Crystal & Symmetry & Case & Theory & Remark & Result \\
\hline
InGa3Te3S & P3m1 & - & rVV10 & - & lattice constant a 4.117 Å; lattice constant c 16.71 Å \\
NbWMo2Se8 & Imm2 & - & r2SCAN+rVV10 & - & lattice constant a 3.347 Å; lattice constant b 25.95 Å; lattice constant c 5.796 Å \\
C$_{5}$HfNb$_{2}$Ta$_{2}$ & C2/m & - & r²SCAN & - & lattice constant a 5.523 Å; lattice constant b 3.186 Å; lattice constant c 13.12 Å; density 11.43 g/cm³; mean distance to the nearest neighbour 2.239 Å; mean distance from Hf to its 6 nearest neighbours 2.283 Å \\
ordered ZnS$_{0.625}$Se$_{0.375}$ & R3m & - & r²SCAN & - & lattice constant a 3.882 Å; lattice constant c 76.26 Å \\
FeIr$_{6}$Ru & P4/mmm & Ni replacing Ru (Ni$_{\mathrm{Ru}}$), 1 in 4 & PBEsol & - & lattice constant a 3.783 Å; lattice constant c 7.559 Å; mean distance from the doped site to its 12 nearest neighbours 2.680 Å; change in volume per atom -0.636 % \\
Ca$_{2}$IrLaSr & P4/mmm & - & r²SCAN & - & lattice constant a 5.796 Å; lattice constant c 5.521 Å \\
CoInSb & F$\bar{4}$3m & Ir replacing Co (Ir$_{\mathrm{Co}}$), 1 in 8 & r²SCAN & - & lattice constant a 6.178 Å; mean distance from the doped site to its 8 nearest neighbours 2.737 Å; change in volume per atom 1.555 % \\
2H-BaNiO3 & P63/mmc & Zr substituting for Ni, 1 in 6 & r²SCAN & - & lattice constant a 5.714 Å; lattice constant c 4.895 Å; mean distance from the doped site to its 6 nearest neighbours 2.086 Å; change in volume per atom 4.787 % \\
Al4 Gd1 Ge2 Ni1 & R-3m, rhombohedral & Si_Ge, site fraction 1/8 & PBEsol & - & lattice constant a 4.064 Å; lattice constant c 30.68 Å; mean distance from the doped site to its 7 nearest neighbours 2.711 Å; change in volume per atom -0.274 % \\
HfMoZnZr & P4mm & Ti replacing Zr (Ti$_{\mathrm{Zr}}$), 1 in 8 & r²SCAN & - & lattice constant a 3.379 Å; lattice constant c 6.385 Å; mean distance from the doped site to its 14 nearest neighbours 3.031 Å; change in volume per atom -0.990 % \\
C$_{4}$MoSi$_{3}$ & Pmm2 & Ga replacing Si (Ga$_{\mathrm{Si}}$) (site 2 of 2), 16.7% Ga & r²SCAN & - & lattice constant a 3.112 Å; lattice constant b 6.307 Å; lattice constant c 4.596 Å; mean distance from the doped site to its 4 nearest neighbours 2.008 Å; change in volume per atom 2.510 % \\
Ag$_{3}$InLa$_{3}$ & P$\bar{1}$ & - & r²SCAN & - & lattice constant a 4.620 Å; lattice constant b 6.090 Å; lattice constant c 15.31 Å; density 7.210 g/cm³; mean distance to the nearest neighbour 2.984 Å; shortest distance between two atoms 2.767 Å \\
AuCr4GaS8 & F-43m & Co substituting for Au, 1 in 4 & PBEsol & not the ground state & lattice constant a 9.913 Å; mean distance from the doped site to its 4 nearest neighbours 2.224 Å; change in volume per atom -1.090 % \\
C$_{8}$Hf$_{3}$NbTa$_{4}$ & P2/m & Bi replacing Ta (Bi$_{\mathrm{Ta}}$) (site 1 of 3), 1 in 8 & r²SCAN & - & lattice constant a 6.457 Å; lattice constant b 3.240 Å; lattice constant c 9.125 Å; mean distance from the doped site to its 6 nearest neighbours 2.360 Å; change in volume per atom 2.997 % \\
B1 Cu2 In1 S4 & I-4, tetragonal & As_S, site fraction 1/20 & r²SCAN & - & lattice constant a 5.237 Å; lattice constant c 10.28 Å; mean distance from the doped site to its nearest neighbour 2.068 Å; change in volume per atom 0.887 % \\
ordered GeS$_{0.125}$Se$_{0.625}$Te$_{0.25}$ & Pm & Bi replacing Te (Bi$_{\mathrm{Te}}$) (site 2 of 2), 1 in 4 & r2SCAN+rVV10 & - & lattice constant a 9.016 Å; lattice constant b 3.876 Å; lattice constant c 12.01 Å; mean distance from the doped site to its 3 nearest neighbours 2.781 Å; change in volume per atom -0.682 % \\